First-principles data

1. Hf2TiSb [P4/mmm]: PET-OMat-S (machine-learned potential) K0 112 GPa
2. Zr2Pt2GaSb (zirconium platinum gallium antimonide) [I-42d, No. 122], P = 1 GPa: DFT-r2SCAN (remark: without LO-TO splitting) ω_max(Γ) 238 cm-1
3. Ga3SbN3As [P3m1, No. 156], lattice parameters set to Ga3AlN3As values: MACE-MPA-0 (machine-learned potential) (remark: doubtful: this method may have relaxed the cell to another structure than the given one) lowest Γ-point phonon frequency excluding acoustic modes (imaginary reported as negative) -32.74 cm-1
4. Re3S4SeTe [Cm, No. 8]: r2SCAN+D3(BJ) ΔEf -0.35 eV atom⁻¹
5. In2Ga2S3Se [P3m1], at 4.5 GPa: PBEsol+D3(BJ) average volume per atom 21.2 Å³ per atom
6. Sc-Zr-Mg compound ScZr2Mg [I-4m2, No. 119]: DFT-PBEsol ΔEf 0.05 eV atom⁻¹
7. Ba2LaS3 (barium lanthanum sulfide) [P-3m1, No. 164], lattice parameters set to Ca2LaS3 values: DFT-PBEsol N(E) within ~0.2 eV of EF 0.252 states/eV per atom
8. PbSi5C6 [Pmm2, No. 25]: DFT-PBEsol (remark: without LO-TO splitting) ω_max(Γ) 876 cm-1